compound, space group, system, method, remark, result, experimental value
InGa2AlO6, Cm, -1.6% biaxial strain in the (001) plane, DFT (PBE), doubtful, hole mass (harmonic mean over directions) 2.776 m_e, -
Fe2CoNiB2, No. 28, +0.5% biaxial strain parallel to (001), DFT (PBEsol), -, lattice constant a 4.211 Å; lattice constant b 4.968 Å; lattice constant c 4.922 Å; density 8.092 g/cm³; mean distance to the nearest neighbour 2.112 Å; shortest distance from Ni to its first shell of neighbours 2.129 Å, -
Hf6WGa2, No. 189, -, PET-OMat-S (machine-learned potential), without LO-TO splitting, highest zone-center phonon frequency 192 cm⁻¹, -
ordered In0.25Ga0.25Sc0.5N, No. 156, -, PET-OMAD-S (machine-learned potential), -, formation energy -1.00 eV per atom, -
Hf2CoNiSi2, No. 160, under uniaxial strain of -0.5% in the [0001] direction, DFT (PBEsol), -, lattice constant a 4.060 Å; lattice constant c 19.70 Å; density 9.399 g/cm³; mean distance to the nearest neighbour 2.458 Å; shortest distance from Ni to its first shell of neighbours 2.463 Å; longest distance from Ni to its first shell of neighbours 2.497 Å, -
ScP2S4I, No. 123, at p = 4.5 GPa, r2SCAN meta-GGA, -, change in volume -7.161 %, -
rhombohedral Bi, -, -1.5% biaxial (0001) strain at constant perpendicular cell length, DFT-LDA, -, "density of states within about 0.2 eV of the Fermi level 0.090 states/eV per atom; energy relative to the unstrained cell 5.945 meV/atom; mean in-plane stress, positive in tension -1.831 GPa", -
GeF2, No. 62, -, DFT (PBEsol), -, lowest optical phonon at the zone centre (negative if imaginary) -90.64 cm⁻¹; mean electronic relative permittivity 3.152; long-wavelength refractive index (mean over directions) 1.775, -
HfGeSi, No. 43, -, PET-MAD-S 1.6 (machine-learned potential), without LO-TO splitting, highest zone-center phonon frequency 315 cm⁻¹, -
Al2PAs, Pmm2, -, DFT (PBEsol), -, volume 21.7 Å³ per atom, -
CaAl2Si2, No. 164, +1% biaxial strain parallel to (0001), PBEsol+D3, -, calculated band gap 0.00 eV, "unstrained CaAl2Si2 (CaAl2Si2 type, P-3m1): band gap = 0 eV (a metal, no gap)"
ordered MoS0.5Se1.5, No. 156, -, PBE0@PBE, -, calculated band gap 1.77 eV, -
Ba2TiSnO6, No. 38, -, MACE-MPA-0 (machine-learned potential), -, volume 14.1 Å³ per atom, -
CaF2, No. 62, "-3% strain along [010], no Poisson relaxation", PBEsol+D3(BJ), -, hole mass (harmonic mean over directions) 2.232 m_e, -
VTaNbC3, Cm, -, r2SCAN meta-GGA, -, volume 10.5 Å³ per atom, -
SiZrCrN3, P3m1, -, MACE-MPA-0 (machine-learned potential), -, elastic constant C44 114.0 GPa; highest zone-centre vibration of the computed cell 626.1 cm⁻¹; Poisson's ratio (Hill average) 0.311; longitudinal speed of sound in a polycrystal 6.993 km/s; transverse speed of sound in a polycrystal 3.662 km/s; elastic Debye temperature 574.4 K, -
ZrO2, No. 29, +1% biaxial strain parallel to (001), HSE06@PBE, -, calculated band gap 5.85 eV, unstrained ZrO2 (phase not stated): band gap = 5.7 eV (approximate)
ordered BaHf0.25Zr0.25Ti0.5O3, No. 38, +2% biaxial (100) strain at constant perpendicular cell length, PET-OMat-S (machine-learned potential), -, "energy relative to the unstrained cell 10.24 meV/atom; mean in-plane stress, positive in tension 5.375 GPa", -
ordered Sn0.25Ge0.25Si0.5O2, No. 44, -, rigid-ion Morse (force field), without LO-TO splitting, highest zone-center phonon frequency 1025 cm⁻¹, -
zinc-blende ZnSe, F-43m, -, DFT (PBEsol), -, bulk modulus 65 GPa, bulk modulus = 62.4 GPa (zincblende)
AlB3N4, No. 25, at p = 2 GPa, PBE+D3(BJ), -, lattice constant a 2.634 Å; lattice constant b 6.104 Å; lattice constant c 4.700 Å; density 2.537 g/cm³; mean distance to the nearest neighbour 1.497 Å; shortest distance from Al to its first shell of neighbours 1.659 Å, -
Al2PSb, R3m, +2% biaxial strain in the (0001) plane, r2SCAN+rVV10, -, volume 25.3 Å³ per atom, -
Ta3Nb3Br16, Cm, "+1% biaxial strain in the (001) plane, other dimensions held", rSCAN, doubtful: the gap is so narrow that the bands may be crossed or inverted, calculated band gap 0.08 eV, -
Heusler FeCo2Ge, Fm-3m, at 10 GPa, DFT (PBE), -, net magnetic moment 1.36 μB per atom, FeCo2Ge (Fm-3m) at ambient pressure: saturation moment per atom = 1.39 μB (at 4.2 or 5 K)
Ag2Al3, P-3m1, -3% uniaxial strain along [0001], DFT (PBE), -, "density of states within about 0.2 eV of the Fermi level 0.354 states/eV per atom; energy relative to the unstrained cell 6.780 meV/atom; uniaxial stress, positive in tension -4.277 GPa", -
ordered Sc0.5Ga0.5N, No. 156, +1% biaxial strain parallel to (11-20), DFT (PBE), -, strain normal to the (11-20) plane -0.828 %, -
cubic NaAsF6, -, in the unit cell of NaPF6, PBE0@PBE, -, calculated smallest direct gap 8.743 eV, -
hcp Ti, -, +0.8% biaxial strain parallel to (0001), revTPSS, -, "density of states within about 0.2 eV of the Fermi level 1.015 states/eV per atom; energy relative to the unstrained cell 0.808 meV/atom; mean in-plane stress, positive in tension 1.696 GPa", -
Sc6SSe4Te4, -, sheet, DFT-LDA, doubtful, electron affinity 5.21 eV, -
TiSi2O6, C222, -2% biaxial strain in the (001) plane, r2SCAN0, -, calculated smallest direct gap 7.064 eV, -
Sb3GaPAs3, Pmm2, -, PET-OMAD-S (machine-learned potential), -, formation energy 0.00 eV per atom, -
LuNbSe6, No. 6, at p = 2 GPa, DFT (PBEsol), -, density of states within about 0.2 eV of the Fermi level 0.244 states/eV per atom, -